Simulation summary

bare AlN(10-10), surface Al atom (bonded to 3 N, and to Cl of the adsorbate; level with the adsorbate-free surface's top heavy atom) beside reacted MoO2Cl2 (split into ClMoO2 (on Al and N) and Cl (on Al)), coverage 1.08 per nm²
functional: r2SCAN+rVV10
remark: other products may be lower
smallest bonded Al–N distance: 1.84 Å
length of the longest aluminum–nitrogen bond: 1.92 Å
r(Al_surf–Cl_ads): 2.20 Å